First-principles data

| compound | space group | case | method | density [g/cm³] | cohesive energy [eV/atom] | states at Fermi level [per eV per atom] |
|---|---|---|---|---|---|---|
| RbW3Te3 | P63/m, no. 176 | non-spin-polarized | r2SCAN+rVV10 | 8.72 | 5.18 | 0.154 |